Computed values

GaN, Mg-F pair (Mg_Ga–Fᵢ), in its lowest form at each charge; r2SCAN (remark: not checked against measurements); relaxation volume ΔV_rel of the -2 charge state, Fermi energy at the valence band edge 11.6 Å^3; relaxation volume in charge state -2 with the Fermi level at the conduction band minimum 0.1 Å^3; dΔE_f/dε for (001) in-plane biaxial strain (positive in tension), q = -2, ε_F = 0 at the VBM -158 meV/%; lowest slope of formation energy vs. tensile strain among defect orientations, uniaxial stress along [100], charge -2, Fermi level at the valence band maximum -59 meV/%; max. dE_f/dε over orientations (uniaxial stress ∥ [100], tensile ε > 0, q = -2, E_F = E_VBM) -51 meV/%